Compound	Space group	Functional	Result
RbPdVS$_{4}$	I4/mcm	r2SCAN+rVV10	electron mass (in the ab plane) 1.6 m_e; electron mass (along c) 0.71 m_e
Ba$_{3}$MgRe$_{2}$N$_{6}$	P$\bar{3}$m1	r2SCAN meta-GGA	hole mass (in the ab plane) 0.99 m_e